Computed values

half-Heusler TiRhSb, (110) surface, film 6.4 angstroms in thickness
functional: BEEF-vdW
calculated energy band gap: 0.00 eV

orthorhombic ordered Sc0.875Al0.125N (Pmmm, orthorhombic), C on the N site (site 1 of 4), on 1 of 16 sublattice sites
functional: DFT-PBEsol
substitution energy E_sub: 4.01 eV